[HISS] a Si dangling bond (backed by three C) with Sb in place of the Si near the interface of nitrided SiO2 on the polar faces of 4H-SiC, 0.7 Å into the 4H-SiC from interface 1, the Si face, (0001), of 4H-SiC against nitrided SiO2 (remark: one site in one model; the same calculation in HSE06 missed its lab check): transition level above valence band of 4H-SiC (+1/0) = 0.29 eV
[DFT-HSE06] Si_C near the 4H-SiC(0001)/Al2O3 interface, in 4H-SiC, 5.8 Å from interface 2 on the C face (000-1) facing Al2O3, bonded to 4 Si (remark: one site in one model; one charge is only metastable; this method missed its lab check): transition level above valence band of 4H-SiC (+2/+1) = -0.24 eV, transition level below conduction band of 4H-SiC (+2/+1) = 3.37 eV, transition level above valence band of amorphous Al2O3 (+2/+1) = 2.33 eV, transition level below conduction band of amorphous Al2O3 (+2/+1) = 3.11 eV